DFT-r2SCAN predicts that Mg substituting for Al at the Σ5 (310)[001] symmetric tilt grain boundary in CsCl-type RuAl (substituting on the most open Al site, one solute atom per 0.84 nm²) (remark: not checked against measurements) has an E_seg relative to a substitutional site in bulk RuAl (negative if bound) of -1.07 eV.